Simulation summary

Task: estimate the rev-vdW-DF2//r2SCAN+rVV10 result for the reaction H(g) → H(surface) on initially bare Al(111), after adsorbing 7.3 H per nm² (0.83 nm² cell) (remark: r2SCAN+rVV10 missed its lab check; a rebuilt layer, which a real surface needn't reach).
Answer: mean reaction energy between zero coverage and this coverage -2.35 eV

Q: What does r2SCAN+rVV10 give for the reaction NH2(surface) + HCl(g) → Cl(surface) + NH3(g) on (0001) surface of AlN, three quarters of its topmost aluminum atoms capped by NH2 and the remainder by NH3, after exchanging 3.0 NH2 per square nanometer for chlorine (in-plane supercell area: 1.00 nm2) (remark: not checked against measurements; the polar slab has an unscreened field)?
A: The mean reaction energy between zero coverage and this coverage is -1.01 eV and the mean energy change of the reaction on going from 1.0 nm⁻² to this coverage is -0.94 eV.

Task: estimate the HSE06//r2SCAN+rVV10 result for the reaction OH(surface) + HBr(g) → Br(surface) + H2O(g) on hydroxyl-terminated monoclinic-phase HfO2(-111) carrying 2.3 singly coordinated and 2.3 bridging OH groups per nm², after 3.1 OH groups per nm² were each replaced by one Br (in-plane supercell area: 1.31 nm2) (remark: not checked against measurements).
Answer: mean reaction energy between zero coverage and this coverage -0.43 eV and mean energy change of the reaction on going from 1.5 nm⁻² to this coverage -0.28 eV

Task: estimate the RPBE//r2SCAN+rVV10 result for the reaction 1/2 H2(g) → H(surface) on initially bare Si(111), with adatoms and rest atoms (2×2), after adsorbing 10.4 H per nm² (1.53 nm² cell) (remark: r2SCAN+rVV10 missed its lab check on metals; a rebuilt layer, which a real surface needn't reach).
Answer: mean reaction energy between zero coverage and this coverage -0.64 eV and mean energy change of the reaction on going from 7.8 nm⁻² to this coverage -0.27 eV

Q: What does RPBE//r2SCAN+rVV10 give for the reaction H(g) → H(surface) on initially unpassivated tungsten (110) surface with hydrogen adsorbed to an areal density of 21.2 atoms/nm² (in-plane supercell area: 0.85 nm2) (remark: r2SCAN+rVV10 missed its lab check)?
A: The mean reaction energy between zero coverage and this coverage is -2.68 eV.

Task: estimate the HSE06//r2SCAN+rVV10 result for the reaction O(surface) + 2 HBr(g) → 2 Br(surface) + H2O(g) on rearranged form of bare β-Ga2O3(010), after replacing 2.9 O per nm² by 2 Br each (1.37 nm² cell) (remark: not checked against measurements; a rebuilt layer, which a real surface needn't reach).
Answer: mean reaction energy between zero coverage and this coverage -2.35 eV and mean energy change of the reaction on going from 0.7 nm⁻² to this coverage -2.10 eV

Q: What does r2SCAN+rVV10 give for the reaction 1/2 Cl2(g) → Cl(surface) on TiN(111), with a full layer of O in the places of the next N, after adsorbing 12.9 Cl per nm² (in-plane supercell area: 0.93 nm2) (remark: not checked against measurements; a rebuilt layer, which a real surface needn't reach)?
A: The mean reaction energy between zero coverage and this coverage is -1.39 eV and the mean energy change of the reaction on going from 9.7 nm⁻² to this coverage is -0.85 eV.

Task: estimate the rev-vdW-DF2//r2SCAN+rVV10 result for the reaction HF(g) → HF(surface, split or whole) on fluorinated wurtzite ZnO(0001), with 5.6 bridging F per nm², after adsorbing 3.7 HF per nm² (1.08 nm² cell) (remark: not checked against measurements; a rebuilt layer, which a real surface needn't reach; the polar slab has an unscreened field).
Answer: mean reaction energy between zero coverage and this coverage -1.30 eV and mean energy change of the reaction on going from 1.9 nm⁻² to this coverage -1.20 eV

Q: What does HSE06//r2SCAN+rVV10 give for the reaction O(surface) + 2 HF(g) → 2 F(surface) + H2O(g) on initially pristine α-MoO3(010) after substitution of 2 F for each of 5.4 O atoms per nm² (in-plane supercell area: 1.29 nm2) (remark: not checked against measurements; a rebuilt layer, which a real surface needn't reach; the slab may be too thin)?
A: The mean reaction energy between zero coverage and this coverage is -0.33 eV and the mean energy change of the reaction on going from 3.1 nm⁻² to this coverage is -0.37 eV.

Task: estimate the r2SCAN+rVV10 result for the reaction S(g) → S(surface) on initially unpassivated molybdenum (100) surface with sulfur adsorbed to an areal density of 2.5 atoms/nm² (in-plane supercell area: 0.79 nm2) (remark: this method missed its lab check; r2SCAN+rVV10's magnetism here may be an artefact).
Answer: mean reaction energy between zero coverage and this coverage -6.99 eV

Q: What does HSE06//r2SCAN+rVV10 give for the reaction O(g) → O(surface) on initially bare diamond(100), with symmetric dimers (2×1), after adsorbing 23.7 O per nm² (1.01 nm² cell) (remark: r2SCAN+rVV10 missed its lab check on metals; a rebuilt layer, which a real surface needn't reach; r2SCAN+rVV10's magnetism here may be an artefact)?
A: The mean reaction energy between zero coverage and this coverage is -5.16 eV.

Q: What does HSE06//r2SCAN+rVV10 give for the reaction 1/2 Cl2(g) → Cl(surface) on initially bare β-Si3N4(10-10), after adsorbing 1.5 Cl per nm² (1.32 nm² cell) (remark: not checked against measurements; a rebuilt layer, which a real surface needn't reach)?
A: The mean reaction energy between zero coverage and this coverage is -3.02 eV.

Task: estimate the RPBE//r2SCAN+rVV10 result for the reaction 1/2 H2(g) → H(surface) on initially bare Pt(111), after adsorbing 1.2 H per nm² (0.80 nm² cell) (remark: r2SCAN+rVV10 missed its lab check; r2SCAN+rVV10's magnetism here may be an artefact).
Answer: mean reaction energy between zero coverage and this coverage -0.41 eV

Task: estimate the HSE06//r2SCAN+rVV10 result for the reaction O(surface) + Br2(g) → 2 Br(surface) + 1/2 O2(g) on initially pristine α-Al2O3(0001) after substitution of 2 Br for each of 0.7 O atoms per nm² (in-plane supercell area: 1.37 nm2) (remark: not checked against measurements).
Answer: mean reaction energy between zero coverage and this coverage -0.12 eV

Task: estimate the RPBE//r2SCAN+rVV10 result for the reaction HF(g) → F(surface) + 1/2 H2(g) on initially bare Si0.5Ge0.5(100), with buckled dimers (p(2×2)), after adsorbing 3.3 F per nm² (in-plane supercell area: 1.23 nm2) (remark: r2SCAN+rVV10 missed its lab check on metals; one random arrangement of the alloy).
Answer: mean reaction energy between zero coverage and this coverage -1.47 eV

Q: What does HSE06//r2SCAN+rVV10 give for the reaction OH(surface) + HCl(g) → Cl(surface) + H2O(g) on hydroxylated m-ZrO2(-111) [4.5 bridging OH nm⁻², 1.5 OH nm⁻² → Cl] (in-plane supercell area: 1.33 nm2) (remark: not checked against measurements)?
A: The mean reaction energy between zero coverage and this coverage is -0.63 eV and the mean energy change of the reaction on going from 0.8 nm⁻² to this coverage is -0.61 eV.